| crystal | system | method | remark | result |
|---|---|---|---|---|
| bare TiN(100) slab | reaction W(CO)6 → W(CO)5* + CO* at a full inhibitor layer of aniline (bound by aniline → C6H6N* + ½ H2; 4.5 per nm²), 1.78 nm² cell, gas at 10 Pa | transition-state theory on r2SCAN+rVV10 | not checked against measurements; an unconfirmed saddle; with estimated vibrations | log10(k<sub>rev</sub>/s⁻¹) at 250 °C 2.2 |
| clean rhodium (111) surface | reaction MoO2Cl2 → MoO2Cl* + Cl* at a full inhibitor layer of butanethiol (bound by BuSH → C4H9S* + ½ H2; 7.0 per nm²), 0.99 nm² cell, gas at 10 Pa | transition-state theory on rev-vdW-DF2//r2SCAN+rVV10 | not checked against measurements; a product has no bond to the surface, and might desorb; an inhibitor lifts off the surface, over an unknown barrier; an unconfirmed saddle; includes a rearrangement of the surface; its electronic state is in doubt; r2SCAN+rVV10's magnetism here may be an artefact; the inhibitors move aside, over an unknown barrier; with estimated vibrations | log10(k<sub>rev</sub>/s⁻¹) at 400 °C 4.9 |
| non-crystalline Al<sub>2</sub>O<sub>3</sub> with 7.2 surface OH groups per square nanometer | reaction O-H* + SiMe3(NMe2) → O-SiMe3* + HNMe2 (SiMe3(NMe2) = (dimethylamino)trimethylsilane), 1.11 nm² cell, gas at 10 Pa | transition-state theory on ωB97M-V//r2SCAN+rVV10 | r2SCAN+rVV10 missed its lab check on sticking probabilities; one patch of a glass that a learned potential made; the saddle may be that of another motion; the slab has a lower form | log10(k<sub>rev</sub>/s⁻¹) at 250 °C -2.3 |
| clean molybdenum (110) surface | reaction MoCl5 → MoCl4* + Cl* at a full inhibitor layer of (dimethylamino)dimethyl(octyl)silane (bound by SiMe2(nOct)(NMe2) → SiC12H28N* + ½ H2; 2.6 per nm²), 1.54 nm² cell, gas at 10 Pa | transition-state theory on r2SCAN+rVV10 | not checked against measurements; a product has no bond to the surface, and might desorb; each molecule is taken to wait as the bound ion; from a constrained structure, not a true saddle; with estimated vibrations | log10(k<sub>rev</sub>/s⁻¹) at 400 °C -0.5 |
| clean cobalt (0001) surface | reaction C4H7O* + H2O → butanal + OH* at a full inhibitor layer of butanal (bound by butanal → C4H7O* + ½ H2; 6.1 per nm²), 1.47 nm² cell, gas at 10 Pa | transition-state theory on r2SCAN+rVV10 | this method missed its lab check on layers' densities and losses; a higher saddle may lie on the way | log10(k<sub>rev</sub>/s⁻¹) at 250 °C 3.1; log10 of the reaction probability at 250 °C -15.6 |
| bare W(110) | reaction CoCp2 → C10H9Co* + H* (by C-H scission; CoCp2 = bis(cyclopentadienyl)cobalt), 1.13 nm² cell, gas at 10 Pa | transition-state theory on rev-vdW-DF2//r2SCAN+rVV10 | this method missed its lab check on sticking probabilities | log10(k<sub>rev</sub>/s⁻¹) at 250 °C 3.0 |
| Ge(100)-(2×1):H with one H per dimer atom | reaction Ge-H* + MoCl5 → Ge-MoCl4* + HCl, 1.28 nm² cell, gas at 10 Pa | transition-state theory on HSE06-D3(BJ)//r2SCAN+rVV10 | r2SCAN+rVV10 missed its lab check on sticking probabilities | log10(k<sub>rev</sub>/s⁻¹) at 250 °C 6.4; log10 of the reaction probability at 250 °C 0.0 |
| clean copper (100) surface | reaction Hf(NMe2)4 → C8H23HfN4* + H* (by C-H scission; Hf(NMe2)4 = tetrakis(dimethylamido)hafnium) at a full inhibitor layer of butanethiol (bound by BuSH → C4H9S* + ½ H2; 5.9 per nm²), less one molecule per cell,, 1.01 nm² cell, gas at 10 Pa | transition-state theory on optB88-vdW//r2SCAN+rVV10 | not checked against measurements; a higher saddle may lie on the way; a product has no bond to the surface, and might desorb; the reference layer relaxed to a lower form; with estimated vibrations | log10(k<sub>rev</sub>/s⁻¹) at 250 °C -3.2 |
| wurtzite CoO(0001) with 5.7 bridging OH per nm² (a model of cobalt's native oxide) | reaction C4H9S* + H2O → BuSH + OH* at a full inhibitor layer of butanethiol (bound by BuSH + OH* → C4H9S* + H2O; 5.7 per nm²), 1.40 nm² cell, gas at 10 Pa | transition-state theory on HSE06-D3(BJ)//r2SCAN+rVV10 | r2SCAN+rVV10 missed its lab check on layers' densities and losses; may be too slow, as its settled product isn't used | log10(k<sub>rev</sub>/s⁻¹) at 250 °C 12.1; Arrhenius activation energy for product desorption into the gas phase at 250 °C 1.37 eV; log10 k<sub>des</sub> (k<sub>des</sub> in s⁻¹) for the gaseous product at 250 °C 5.6; log10 of the reaction probability at 250 °C -12.4 |
| a-HfO<sub>2</sub> with 6.7 F/nm² | reaction Mo(CO)6 → Mo(CO)5* + CO, 1.19 nm² cell, gas at 10 Pa | transition-state theory on optB88-vdW//r2SCAN+rVV10 | r2SCAN+rVV10 missed its lab check on sticking probabilities; one patch of a glass that a learned potential made; the slab has a lower form | log10(k<sub>rev</sub>/s⁻¹) at 250 °C 9.2; log10 of the reaction probability at 250 °C -9.5 |
| non-crystalline Si<sub>3</sub>N<sub>4</sub> with 4.3 surface NH<sub>2</sub> and 4.3 surface NH per square nanometer | reaction N-H* + Hf(NMe2)4 → N-Hf(NMe2)3* + HNMe2 (Hf(NMe2)4 = tetrakis(dimethylamido)hafnium) at a full inhibitor layer of pinacolborane (bound by HBpin + H* → BC6H12O2* + H2; 1.7 per nm²), less one molecule per cell,, 1.16 nm² cell, gas at 10 Pa | transition-state theory on ωB97M-V//r2SCAN+rVV10 | not checked against measurements; its edge-sharing tetrahedra may be unusually reactive; one patch of a glass that a learned potential made; the slab has a lower form; with estimated vibrations | log10(k<sub>rev</sub>/s⁻¹) at 250 °C 10.4; log10 of the reaction probability at 250 °C -0.6 |
| hydroxylated hexagonal La2O3(0001), with 10.0 OH per nm² | reaction O-H* + HfCp(NMe2)3 → O-Hf(C5H5)(NMe2)2* + HNMe2 (HfCp(NMe2)3 = (cyclopentadienyl)tris(dimethylamido)hafnium), 1.20 nm² cell, gas at 10 Pa | transition-state theory on optB88-vdW//r2SCAN+rVV10 | r2SCAN+rVV10 missed its lab check on sticking probabilities; the slab has a lower form; the surface has many forms, and lower ones may exist | log10(k<sub>rev</sub>/s⁻¹) at 250 °C 4.6; log10 of the reaction probability at 250 °C -0.1 |
| (0001) facet of wurtzite-type ZnO bearing 5.6 bridging hydroxyl (OH) groups per square nanometer | reaction O-H* + HfCp(NMe2)3 → O-Hf(C5H5)(NMe2)2* + HNMe2 (HfCp(NMe2)3 = (cyclopentadienyl)tris(dimethylamido)hafnium), 1.08 nm² cell, gas at 10 Pa | transition-state theory on r2SCAN+rVV10 | this method missed its lab check on sticking probabilities; a lower path may exist; a lower, reacted state exists; other bonds change too; the polar slab has an unscreened field | log10(k<sub>rev</sub>/s⁻¹) at 250 °C 8.7; log10 of the reaction probability at 250 °C 0.0 |
| a-Si<sub>2</sub>N<sub>2</sub>O (NH<sub>2</sub>: 1.7 nm⁻², OH: 3.4 nm⁻², NH: 3.4 nm⁻²) | reaction N-H* + MoCl5 → N-MoCl4* + HCl, 1.18 nm² cell, gas at 10 Pa | transition-state theory on HSE06-D3(BJ)//r2SCAN+rVV10 | r2SCAN+rVV10 missed its lab check on sticking probabilities; its edge-sharing tetrahedra may be unusually reactive; one patch of a glass that a learned potential made; the adsorbed by-product has given its proton to another atom; the slab has a lower form; with estimated vibrations | log10(k<sub>rev</sub>/s⁻¹) at 250 °C 1.0 |
| pristine cubic TaN(100), distorted | reaction MoCl5 → MoCl4* + Cl* at a full inhibitor layer of pyridine (bound by pyridine → C5H4N* + ½ H2; 5.2 per nm²), 1.54 nm² cell, gas at 10 Pa | transition-state theory on r2SCAN+rVV10 | not checked against measurements; a product has no bond to the surface, and might desorb; each molecule is taken to wait as the bound ion; from a constrained structure, not a true saddle; its electronic state is in doubt; the ideal slab's distortion is peculiar to this cell; the reference layer relaxed to a lower form; with estimated vibrations | log10(k<sub>rev</sub>/s⁻¹) at 400 °C 12.1 |
| hydroxylated rutile SnO2(110), with 4.7 terminal OH and 4.7 bridging OH per nm² | reaction O-H* + MoF6 → O-MoF5* + HF, 1.29 nm² cell, gas at 10 Pa | transition-state theory on ωB97M-V//r2SCAN+rVV10 | r2SCAN+rVV10 missed its lab check on sticking probabilities; a lower path may exist; a proton moves first, over the path's highest saddle; other bonds change too; sensitive to the slab's thickness | log10(k<sub>rev</sub>/s⁻¹) at 250 °C 10.4; log10 of the reaction probability at 250 °C -1.1 |
| methylated amorphous SiO<sub>2</sub> with 2.8 Si-CH<sub>3</sub>/nm² and 1.4 OH/nm² (model of SiOCH) | reaction O-H* + SiH(NMe2)3 → O-SiH(NMe2)2* + HNMe2 (SiH(NMe2)3 = tris(dimethylamino)silane), 1.45 nm² cell, gas at 10 Pa | transition-state theory on rev-vdW-DF2//r2SCAN+rVV10 | this method missed its lab check on sticking probabilities; one patch of a glass that a learned potential made; the slab may have a lower form | log10(k<sub>rev</sub>/s⁻¹) at 250 °C 1.7 |
| bare CoSi<sub>2</sub>(111) with the surface stacking sequence Si/Co/Si | reaction [C4H9S]* + MoCl5 → Cl* + [C4H9S]MoCl4 at a full inhibitor layer of butanethiol (bound by BuSH → C4H9S* + H*; 3.6 per nm²), 1.10 nm² cell, gas at 10 Pa | transition-state theory on r2SCAN+rVV10 | not checked against measurements; each molecule is taken to wait as the bound ion; other bonds change too; with estimated vibrations | log10(k<sub>rev</sub>/s⁻¹) at 400 °C 2.9; Arrhenius activation energy for product desorption into the gas phase at 400 °C 1.60 eV; log10 of the pre-exponential of the product desorption step in s⁻¹ at 400 °C 20.7; log10 k<sub>des</sub> (k<sub>des</sub> in s⁻¹) for the gaseous product at 400 °C 8.7 |
| bare C54-TiSi2(001) | reaction Ru(PhEt)(Et-chd) → C16H21Ru* + H* (by C-H scission, with further changes of bonds; Ru(PhEt)(Et-chd) = (1-ethyl-1,4-cyclohexadiene)(ethylbenzene)ruthenium), 1.57 nm² cell, gas at 10 Pa | transition-state theory on r2SCAN+rVV10 | this method missed its lab check on sticking probabilities; a lower path may exist; crowded by its periodic images; other bonds change too; the slab has a lower form | log10(k<sub>rev</sub>/s⁻¹) at 250 °C 10.8; log10 of the reaction probability at 250 °C 0.0 |
| amorphous-like RuO<sub>2</sub> layer on Ru(0001) with 3.8 surface OH per nm² (modelling Ru's native oxide) | reaction O-H* + HfCp2Cl2 → O-Hf(C5H5)2Cl* + HCl (HfCp2Cl2 = dichlorobis(cyclopentadienyl)hafnium), 1.57 nm² cell, gas at 10 Pa | transition-state theory on optB88-vdW//r2SCAN+rVV10 | r2SCAN+rVV10 missed its lab check on sticking probabilities; a lower path may exist; its electronic state is in doubt; one patch of a glass that a learned potential made | log10(k<sub>rev</sub>/s⁻¹) at 250 °C 9.7; log10 of the reaction probability at 250 °C 0.0 |
| amorphous MoO3 with 4.1 OH per nm² (a model of molybdenum's native oxide), carrying the product of Ru(dmbd)(CO)3 → Ru(dmbd)(CO)2* + CO | reaction Ru(dmbd)(CO)2* + H2 → RuH(dmbd)(CO)2* + H* (with that H on an atom that held the fragment), 1.46 nm² cell, gas at 10 Pa | transition-state theory on rev-vdW-DF2//r2SCAN+rVV10 | not checked against measurements; from a constrained structure, not a true saddle; its electronic state is in doubt; one patch of a glass that a learned potential made; the precursor's own reaction is doubtful; the reference surface relaxed to a lower form; with estimated vibrations | log10(k<sub>rev</sub>/s⁻¹) at 250 °C 1.6 |
| clean ruthenium (0001) surface | reaction C8H20NSi* → CH2* + C7H18NSi* at a full inhibitor layer of butyl(dimethylamino)dimethylsilane (bound by SiMe2(nBu)(NMe2) → SiC8H20N* + ½ H2; 1.9 per nm²), 1.57 nm² cell | transition-state theory on r2SCAN+rVV10 | this method missed its lab check on layers' densities and losses; the products may lie far above their lowest places; with estimated vibrations | log10(k<sub>rev</sub>/s⁻¹) at 250 °C 6.2 |
| clean tantalum (110) surface | reaction Ru(EtCp)2 → Ru(EtCp)* + EtCp* (Ru(EtCp)2 = bis(ethylcyclopentadienyl)ruthenium), 1.23 nm² cell, gas at 10 Pa | transition-state theory on r2SCAN+rVV10 | this method missed its lab check on sticking probabilities; a higher saddle may lie on the way | log10(k<sub>rev</sub>/s⁻¹) at 250 °C -1.9; log10 of the reaction probability at 250 °C 0.0 |
| clean platinum (111) surface | reaction Hf(NMe2)4 → C8H23HfN4* + H* (by C-H scission; Hf(NMe2)4 = tetrakis(dimethylamido)hafnium) at a full inhibitor layer of butanal (bound by butanal → C4H7O* + ½ H2; 5.4 per nm²), less one molecule per cell,, 1.67 nm² cell, gas at 10 Pa | transition-state theory on r2SCAN+rVV10 | not checked against measurements; a product has no bond to the surface, and might desorb; the reference layer relaxed to a lower form; with estimated vibrations | log10(k<sub>rev</sub>/s⁻¹) at 250 °C 7.8 |
| bare W-terminated WC(0001) | reaction Ru(tmm)(CO)3 → C7H5O3Ru* + H* (by C-H scission; Ru(tmm)(CO)3 = tricarbonyl(trimethylenemethane)ruthenium), 0.88 nm² cell, gas at 10 Pa | transition-state theory on r2SCAN+rVV10 | this method missed its lab check on sticking probabilities; with estimated vibrations | log10(k<sub>rev</sub>/s⁻¹) at 250 °C 2.5; log10 of the reaction probability at 250 °C 0.0 |
| clean iridium (111) surface | reaction Ru(EtCp)2 → C14H17Ru* + H* (by C-H scission; Ru(EtCp)2 = bis(ethylcyclopentadienyl)ruthenium), 1.02 nm² cell, gas at 10 Pa | transition-state theory on optB88-vdW//r2SCAN+rVV10 | r2SCAN+rVV10 missed its lab check on sticking probabilities; a higher saddle may lie on the way; crowded by its periodic images; with estimated vibrations | log10(k<sub>rev</sub>/s⁻¹) at 250 °C 6.4; log10 of the reaction probability at 250 °C 0.0 |
| amorphous WO3 with 4.1 OH per nm² (a model of tungsten's native oxide), carrying the product of O-H* + MoCp2H2 → O-MoH2(C5H5)* + CpH | reaction MoH2(C5H5)* + H2 → MoH3(C5H5)* + H* (with that H on an atom that held the fragment), 1.46 nm² cell, gas at 10 Pa | transition-state theory on rev-vdW-DF2//r2SCAN+rVV10 | not checked against measurements; a higher saddle may lie on the way; an unconfirmed saddle; its electronic state is in doubt; one patch of a glass that a learned potential made | log10(k<sub>rev</sub>/s⁻¹) at 250 °C 4.7 |